Simulation summary

compound & symmetry & case & functional & remark & result \\
\hline
Cs$_{2}$AgCl & P4/mmm, no. 123 & - & HSE & - & V/N 41 Å³ per atom \\
BaSrCaFeO$_{5}$ & Imm2, no. 44 & under 8 GPa & optB86b-vdW & doubtful & largest on-site spin moment 1.844 μ_B \\
CdZn3SSe3 & P3m1 & - & GGA-PBEsol & - & V/N 23 Å³ per atom \\
YSH & P6$_{3}$/mmc, no. 194 & biaxial ε$_{∥}$ = +2%, (11-20) plane & SCAN+rVV10 & - & calculated E$_{g}$ 2.4 eV \\